[rev-vdW-DF2//r2SCAN+rVV10] SbBr3 adsorbed on silanol-terminated α-cristobalite SiO2(101), 4.9 single (non-geminal) silanols per nm², 0.61 intact molecules per nm² (remark: the same calculation in r2SCAN+rVV10 missed its lab check): Ead (negative values indicate attraction to the surface) = -0.62 eV